Ca2Y4HfTiP8 (C2/m)
functional: DFT-LDA
remark: doubtful: it includes the strain energy of another functional's geometry
formation energy: -1.42 eV per atom

BaZnCO3F2 (P6_3/m), boron substitutional on carbon, 16.7% B
functional: r2SCAN meta-GGA
net spin moment of the cell: 1 μB
largest spin moment on one atom: 0.198 μB

Ti4Al (Imma), (100)-oriented surface, 8.8 Å film
functional: r2SCAN meta-GGA
density of states within about 0.2 eV of the Fermi level: 1.553 states/eV per atom

In2AlP3 (C222_1), tin substitutional on indium (site 1 of 2), 1 in 8
functional: r2SCAN meta-GGA
lattice constant a: 5.804 Å
lattice constant b: 17.15 Å
lattice constant c: 5.790 Å
mean distance from the doped site to its 4 nearest neighbours: 2.616 Å
change in volume per atom: 0.760 %

Mg5PdAg4, film with its surfaces parallel to the (101) planes, about 13 Å thick ({510} on the underlying cubic axes), with Au for the outermost Ag
functional: GGA-PBEsol
work function: 3.88 eV

Sr3Ca5LuAs6 (C2/m), far pair
functional: HSE06 hybrid DFT
remark: doubtful: it includes the strain energy of another functional's geometry
interaction energy of the pair (negative for attraction): -0.062 eV

Hg3S2F2 (I2_13), neutral fluorine interstitial, 28-atom cell
functional: r2SCAN meta-GGA
net spin moment of the cell: 1 μB
largest spin moment on one atom: 0.362 μB

CaRh2GaSi (P4/nmm), (100) surface, 4.1 Å film
functional: HSE06 hybrid DFT
work function: 3.88 eV

NbCo4Ag (F-43m), neutral niobium on the cobalt site, 24-atom cell
functional: r2SCAN meta-GGA
density of states within about 0.4 eV of the Fermi level: 0.890 states/eV per atom
spin polarisation near the Fermi level: -41.97 %
net spin moment of the cell: 20.62 μB
largest spin moment on one atom: 1.794 μB

TaWMo2Co12 (P-6m2)
functional: GGA-PBEsol
density of states within about 0.4 eV of the Fermi level: 0.899 states/eV per atom
spin polarisation near the Fermi level: -1.99 %
largest spin moment on one atom: 0.226 μB

ScAgF4 (P2_1/c), (010)-oriented surface, 12.9 Å film
functional: HSE06 hybrid DFT
calculated smallest direct gap: 4.530 eV

In2Ga2AlN5 (C2), (100) surface, 11.1 Å film
functional: r2SCAN meta-GGA
ionization potential: 4.30 eV

Ca2Pd2Cu (Immm)
functional: r2SCAN meta-GGA
density of states within about 0.4 eV of the Fermi level: 0.338 states/eV per atom

Zr2V3Al (R-3m), Mo substituting for Zr, 12.5% Mo
functional: vdW-DF-cx
density of states within about 0.4 eV of the Fermi level: 1.385 states/eV per atom

Pt4Sn (C2/c)
functional: GGA-PBEsol
density of states within about 0.4 eV of the Fermi level: 0.618 states/eV per atom

AgCu4AuSn2 (Amm2), zinc substitutional on silver, 1 in 4
functional: GGA-PBEsol
density of states within about 0.4 eV of the Fermi level: 0.262 states/eV per atom